Simulation summary

Q: What does r²SCAN + spin-orbit coupling give for p-type transport in Sr2Ba2P2O [No. 139] (remark: The undoped crystal's own electrons and holes change the coefficient by 10 μV/K or more up to 10¹⁸ per cm³ at 900 K, and the second set's often at heavier doping and lower temperature too. Those values hang on the gap, and on giving electrons and holes the same relaxation time. r2SCAN usually makes a gap too narrow. HSE06 gives these bands a gap of 1.19 eV)?
A: The thermoelectric power (TEP) at 900 K with doping of 1e+18 per cubic centimetre is 462 μV/K, the thermoelectric power (TEP) at 900 K with doping of 1e+19 per cubic centimetre is 481 μV/K, the thermoelectric power (TEP) at 900 K with doping of 1e+20 per cubic centimetre is 296 μV/K and the thermoelectric power (TEP) at 900 K with doping of 1e+21 per cubic centimetre is 153 μV/K.

Q: What does r²SCAN + spin-orbit coupling give for HgZnSe2 [P-4m2] (remark: The undoped crystal's own electrons and holes change the coefficient by 10 μV/K or more up to 10¹⁸ per cm³ at 600 K and up to 10¹⁹ at 900 K, and the second set's often at heavier doping and lower temperature too. Those values, of which some even have their sign reversed, hang on the gap, and on giving electrons and holes the same relaxation time. r2SCAN usually makes a gap too narrow. HSE06 gives these bands a gap of 0.79 eV)?
A: The Seebeck coefficient S_a of the undoped material at 300 K is -437 μV/K, the Seebeck coefficient S_a of the undoped material at 600 K is -229 μV/K, the Seebeck coefficient S_a of the undoped material at 900 K is -156 μV/K, the Seebeck coefficient S_c of the undoped material at 300 K is -457 μV/K, the Seebeck coefficient S_c of the undoped material at 600 K is -226 μV/K and the Seebeck coefficient S_c of the undoped material at 900 K is -154 μV/K.

Task: estimate the r²SCAN+U result for beta-MnTe2O5.
Answer: phonon contribution to the Helmholtz free energy (T = 50 K) 58 meV per atom, phonon contribution to the Helmholtz free energy (T = 100 K) 55 meV per atom, phonon contribution to the Helmholtz free energy (T = 200 K) 42 meV per atom, phonon contribution to the Helmholtz free energy (T = 298 K) 21 meV per atom, phonon contribution to the Helmholtz free energy (T = 600 K) -83 meV per atom and phonon contribution to the Helmholtz free energy (T = 1000 K) -275 meV per atom

Q: What does r2SCAN meta-GGA give for C14 Laves phase Mg2Ba?
A: The temperature coefficient of resistance (TCR) at 300 K is 0.35 % per K, the ρ(77 K) is 11 μΩ cm, the current-weighted MFP at 300 K is 4.7 nm, the τ_Drude (300 K) is 9.6 fs, the electronic heat conductivity λ_e at 300 K by the Wiedemann–Franz–Lorenz law is 13 W/m·K and the plasma frequency ω_p is 3.0 eV.

Q: What does r2SCAN meta-GGA give for SrGeOS [No. 57]?
A: The high-frequency relative permittivity is 4.60, the ionic dielectric constant is 5.19, the refractive index (RI) is 2.14, the optical anisotropy Δn is 0.027, the reflectance R (hν < E_g) is 0.132 and the optical polarizability is 11.3 Å³ per formula unit.

Task: estimate the HSE06 + spin-orbit coupling result for CB electrons in GaGeAsSe [No. 156].
Answer: thermoelectric power (TEP) at 900 K with doping of 1e+18 per cubic centimetre -658 μV/K, thermoelectric power (TEP) at 900 K with doping of 1e+19 per cubic centimetre -468 μV/K, thermoelectric power (TEP) at 900 K with doping of 1e+20 per cubic centimetre -278 μV/K and thermoelectric power (TEP) at 900 K with doping of 1e+21 per cubic centimetre -116 μV/K

Q: What does r²SCAN+rVV10 give for ThIn2Br6 [No. 15] (remark: has imaginary modes)?
A: The most imaginary phonon frequency is -12 cm-1, the highest phonon frequency ω_max is 192 cm-1 and the zone-center wavenumber ν_LO of the highest longitudinal mode is 192 cm-1.

Q: What does r2SCAN meta-GGA give for K3NdSi2O7 [P63/mcm] (remark: has imaginary modes)?
A: The most imaginary phonon frequency is -30 cm-1 and the highest phonon frequency ω_max is 1052 cm-1.

Task: estimate the HSE06 hybrid DFT result for YAs3O9 [Cc].
Answer: high-frequency relative permittivity 2.66, refractive index (RI) 1.63, optical anisotropy Δn 0.031, reflectance R (hν < E_g) 0.057 and optical polarizability 18.0 Å³ per formula unit

Task: estimate the r²SCAN+U result for Sr3Fe3NbSi2O14 [P321].
Answer: highest phonon frequency ω_max 1017 cm-1, zone-center wavenumber ν_LO of the highest longitudinal mode 1007 cm-1, mean vibrational frequency 384 cm-1, Debye temperature from the mean lattice vibrational frequency 737 K, largest phonon DOS gap 82 cm-1 and E_ZPE 71.4 meV per atom

Task: estimate the r²SCAN+rVV10 result for Hg2CdSe3 [Cc].
Answer: calculated band-gap energy 0.0 eV

Q: What does r2SCAN meta-GGA give for NbMgYBaO6 [No. 1] (remark: signs depend on the cell's orientation)?
A: The piezoelectric polarisation per unit strain, e31 is 0.21 C/m2, the piezoelectric polarisation per unit strain, e32 is -0.29 C/m2, the piezoelectric polarisation per unit strain, e33 is -1.09 C/m2, the piezoelectric polarisation per unit strain, e34 is 0.22 C/m2, the piezoelectric polarisation per unit strain, e35 is -0.05 C/m2 and the piezoelectric polarisation per unit strain, e36 is -0.07 C/m2.